Computed values

When a tetragonal Zr9S2(001)/cubic RuSi(100) stack is calculated with r2SCAN+rVV10 with HSE06 band edges (remark: this method failed a lab check: a barrier's change between two metals on one substrate), the n-type Schottky barrier is 0.43 eV and the p-type Schottky barrier is 0.27 eV. When an AuAl2/InP(100) Schottky junction is calculated with r2SCAN with HSE06 band edges (remark: this method failed a lab check: a barrier's change between two contacts on one III–V crystal; this method failed a lab check: a barrier's change between two nitrides or other such compounds on Si or Ge), the n-type Schottky barrier is 0.40 eV and the p-type Schottky barrier is 0.94 eV.